Computed values

[HSEsol] galena (PbS) (space group Fm-3m), (001) surface, 14.7 Å film: computed bandgap = 1.16 eV [measured: bulk PbS (cubic, Fm-3m): band gap = 0.41 eV (298 K)]
[HSE06@PBE] (010)-oriented ordered Sn₀.₂₅Ge₀.₇₅Se₀.₅Te₀.₅ surface (space group Cm), film 10.3 angstroms in thickness: computed bandgap = 0.87 eV